With vdW-DF, we obtain for MgIn$_2$S$_4$ (space group P$\bar{4}$2m) a formation energy of -0.98 eV atom⁻¹.

Calculations on CsLiHgTe$_2$ (space group I$\bar{4}$m2) with DFT (LDA) yield a formation energy of -0.82 eV atom⁻¹.